Computed values

According to DFT-r2SCAN, CrH2 in I4/mmm has an electrons per atom (filled shells, Cr 3d) of 5.1, a band centre from the Fermi level (filled shells, Cr 3d) of -2.65 eV, an electrons per atom (filled shells, H 1s) of 1.2 and a band centre from the Fermi level (filled shells, H 1s) of -6.91 eV.
At the DFT-HSE06 level, C10H8BrN3O2 in P-1 shows a calculated band gap of 3.35 eV.